Calculated properties

Formula	Functional	Remark	Distance to the nearest Cu atom (at the step's foot) [Å]	Bader charge (at the step's foot) [e]	Magnitude of its Hirshfeld spin moment (at the step's foot) [μB]
single Cu adatom at an A-type step on Cu(111) with Si in every other edge site	r2SCAN+rVV10	the added element's arrangement is assumed	2.34	0.00	0.00